DFT results

| Crystal | Symmetry | System | Method | Remark | Result |
|---|---|---|---|---|---|
| magnesium beryllium mercury telluride (MgBeHg2Te4) | P3m1 | - | r²SCAN | - | mean electron effective mass 0.07 electron masses |
| hcp Al | P63/mmc | +1.6% uniaxial strain along [0001] | LDA | doubtful: the k-mesh, or the interpolation on it, may be too coarse | energy relative to the unstrained cell 2.475 meV/atom; uniaxial stress, positive in tension 2.469 GPa |